DFT-LDA gives Ga4InSb5 [R3m, #160] (under uniaxial strain of -0.5% in the [0001] direction) a calculated energy gap of 0.00 eV.